Computed values

Task: estimate the PET-OMAD-S (machine-learned potential) result for the neutral C vacancy (VC) (site 1 of 3) in ordered Si1.5Ge0.5C (Pmm2, #25) (supercell size: 24 atoms, reference: pure elements).
Answer: formation energy 2.18 eV

Task: estimate the DFT (r2SCAN) result for the neutral Si vacancy (VSi) (14-fold site) in ordered Hf0.5Ti0.5Si2 (F222, #22) (supercell size: 36 atoms, reference: pure elements) (remark: doubtful: it includes the strain energy of another functional's geometry).
Answer: formation energy 2.16 eV

Q: What does DFT-PBEsol give for the neutral Ga vacancy (VGa) (site 2 of 2) in defect chalcopyrite CdGa2Te4 (I-4, #82) (supercell size: 35 atoms, reference: pure elements) (remark: doubtful: it includes the strain energy of another functional's geometry)?
A: The formation energy is 2.55 eV.

Q: What does DFT-PBEsol give for a neutral N self-interstitial (N_i) in ordered In0.5Al0.5N (P3m1, #156) (supercell size: 36 atoms, reference: pure elements)?
A: The formation energy is 2.86 eV.

Task: estimate the DFT-PBE result for the neutral Sb vacancy (VSb) in La4Sb3 (I-43d, #220) (in the lanthanum-rich limit, using a cell of 28 atoms).
Answer: formation energy 1.03 eV

Task: estimate the r²SCAN+SOC result for the neutral Ti vacancy (VTi) (site 2 of 2) in ordered Hf0.25Ti0.75Si2 (C222, #21) (supercell size: 36 atoms, reference: pure elements) (remark: doubtful: it includes the strain energy of another functional's geometry).
Answer: formation energy 4.13 eV

Q: What does DFT-PBEsol give for the neutral La vacancy (VLa) in LaAu (Cmcm, #63) (-0.5% biaxial (001) strain, 24-atom supercell, La-rich conditions)?
A: The formation energy is 2.68 eV.

Q: What does PBE+D3(BJ) give for neutral Se on the Te site (SeTe) (site 3 of 4) in Ga4Te2SeS (P3m1, #156) (supercell size: 48 atoms, reference: pure elements)?
A: The formation energy is -0.64 eV.

Task: estimate the vdW-DF result for a neutral Mo vacancy (site 1 of 2) in WMo3N4 (P-6m2) (32-atom cell, from the pure elements) (remark: doubtful: it includes the strain energy of another functional's geometry).
Answer: formation energy 0.03 eV

Task: estimate the DFT-PBEsol result for neutral Zr on the Mo site (ZrMo) in Li2ZrMoO6 (R3, #146) (supercell size: 40 atoms, reference: pure elements) (remark: doubtful: it includes the strain energy of another functional's geometry).
Answer: formation energy 0.43 eV

Q: What does PW91 give for the neutral Sn vacancy (VSn) in SnSi5 (I-4m2, #119) (in the silicon-rich limit, using a cell of 30 atoms) (remark: doubtful: it includes the strain energy of another functional's geometry)?
A: The formation energy is 1.69 eV.

Task: estimate the DFT-PBE result for a neutral B interstitial in IrCu (R-3m) (32-atom cell, Cu-rich) (remark: doubtful: it includes the strain energy of another functional's geometry).
Answer: formation energy 0.33 eV

Q: What does DFT-PBEsol give for neutral In on the Ga site (InGa) (4-fold site) in InGa2AlO6 (Cm, #8) (supercell size: 30 atoms, reference: pure elements) (remark: doubtful: it includes the strain energy of another functional's geometry)?
A: The formation energy is 1.54 eV.

Q: What does DFT (r2SCAN) give for the neutral N vacancy (VN) in MoN (P63/mmc, #194) (-0.8% biaxial (0001) strain, 32-atom supercell, Mo-rich conditions)?
A: The formation energy is 0.52 eV.

Q: What does PET-OMat-S+D3(BJ) (machine-learned potential) give for the neutral N vacancy (VN) (site 5 of 8) in ordered Sn1.5Ge1.5N4 (Pm, #6) (supercell size: 28 atoms, reference: pure elements)?
A: The formation energy is 2.32 eV.

Q: What does PET-OMAD-S+D3(BJ) (machine-learned potential) give for the neutral Te vacancy (VTe) (next to 3 Sb) in a sheet of SbInSeTe2 (supercell size: 35 atoms, reference: pure elements)?
A: The formation energy is 1.13 eV.

Q: What does DFT (r2SCAN) give for a neutral Si-on-Co antisite in HfCoNiSi2 (I-4m2) (25-atom cell, from the pure elements) (remark: doubtful: it includes the strain energy of another functional's geometry)?
A: The formation energy is 1.75 eV.

Task: estimate the DFT-PBEsol result for the neutral Si vacancy (VSi) (site 7 of 8) in ordered Ge0.0625Si0.9375 (Amm2, #38) (in the germanium-rich limit, using a cell of 32 atoms).
Answer: formation energy 3.28 eV

Task: estimate the MACE-MPA-0 (machine-learned potential) result for the neutral vanadium vacancy (Vac_V) in Fe2VN3 (P3m1, #156) (supercell size: 24 atoms, reference: pure elements).
Answer: formation energy 2.82 eV

Task: estimate the DFT-PBE result for the neutral Mo vacancy (VMo) (site 1 of 2) in ordered W0.5Mo0.5N (Pmm2, #25) (supercell size: 32 atoms, reference: pure elements) (remark: doubtful: it includes the strain energy of another functional's geometry).
Answer: formation energy -1.13 eV

Task: estimate the DFT-PBEsol result for neutral Pd on the Ru site (PdRu) in RuPdSi4 (R-3m, #166) (supercell size: 24 atoms, reference: pure elements) (remark: doubtful).
Answer: formation energy -0.16 eV

Task: estimate the PET-MAD-S 1.6+D3(BJ) (machine-learned potential) result for neutral S on the Se site (SSe) (site 4 of 5) in W4MoS5Se5 (Cm, #8) (supercell size: 30 atoms, reference: pure elements).
Answer: formation energy -0.57 eV

Q: What does DFT (r2SCAN) give for the neutral O vacancy (VO) (4-fold site) in ordered In0.5Al1.5O3 (R3, #146) (supercell size: 40 atoms, reference: pure elements) (remark: doubtful: it includes the strain energy of another functional's geometry)?
A: The formation energy is 5.29 eV.

Task: estimate the DFT-PBEsol result for a neutral Cl vacancy (site 2 of 4) in KFeCl4 (P21/c) (24-atom cell, from the pure elements).
Answer: formation energy 1.31 eV

Q: What does DFT-PBE give for a neutral Ta interstitial in TaNbO5 (Pm) (28-atom cell, from the pure elements) (remark: doubtful: it includes the strain energy of another functional's geometry)?
A: The formation energy is 1.81 eV.

Task: estimate the PET-OMAD-S (machine-learned potential) result for the neutral Te vacancy (VTe) (site 3 of 4) in WTiMo2Te8 (Cm, #8) (supercell size: 24 atoms, reference: pure elements) (remark: doubtful: it includes the strain energy of another functional's geometry).
Answer: formation energy 3.19 eV

Task: estimate the SCAN result for the neutral Mg vacancy (VMg) in BaSrMgTeO6 (F-43m, #216) (supercell size: 40 atoms, reference: pure elements) (remark: doubtful: it includes the strain energy of another functional's geometry).
Answer: formation energy 9.32 eV

Q: What does DFT-PBEsol give for a neutral Y-on-K antisite in KYOS (Pmm2) (32-atom cell, from the pure elements)?
A: The formation energy is -0.33 eV.

Q: What does DFT-PBEsol give for a neutral Te self-interstitial (Te_i) in ZrSiTe (P4/nmm, #129) (supercell size: 24 atoms, reference: pure elements)?
A: The formation energy is 4.11 eV.

Q: What does AM05 give for a neutral F interstitial defect (F_i) in rock-salt PbSe (Fm-3m, #225) (in the lead-rich limit, using a cell of 32 atoms) (remark: doubtful: it includes the strain energy of another functional's geometry)?
A: The formation energy is -1.74 eV.

Q: What does optB88-vdW give for the neutral Ru vacancy (VRu) in RuAl2 (I4/mmm, #139) (in the aluminum-rich limit, using a cell of 27 atoms)?
A: The formation energy is 0.73 eV.

Task: estimate the PET-OMAD-S (machine-learned potential) result for a neutral N interstitial defect (N_i) in L12 Ag3Au (in the gold-rich limit, using a cell of 32 atoms).
Answer: formation energy 3.52 eV